First-principles data

Within HSE06 on r2SCAN geometries, an O atom (bonded to 2 In and 2 Zn; 2.70 Å from the defect) at an O vacancy holding one H (charge +1; as H on metal; the missing O was bonded to 1 In and 3 Zn; nearest metals Zn at 1.9 Å, In at 1.9 Å, Zn at 2.0 Å, Zn at 3.1 Å and Zn at 3.2 Å) in low-density amorphous InGaZnO4 (4.75 g/cm³) (remark: such values missed their lab check; a learned potential made the glass) is found to have a ¹⁷O C_Q of -2.68 MHz.